DFT results

Cu<sub>5</sub>O<sub>4</sub>Si (P2<sub>1</sub>/c) by HSE -> formation energy -1.01 eV per atom
C<sub>3</sub>Cl<sub>4</sub>NSc<sub>8</sub> (R-3m), treated as non-magnetic by r²SCAN -> formation energy -1.51 eV per atom
CaAg8Zn4 (I4/mmm) by GGA-PBEsol -> formation energy -0.16 eV per atom
FeLa<sub>3</sub>O<sub>6</sub> (Cmc2<sub>1</sub>) by r²SCAN -> formation energy -3.23 eV per atom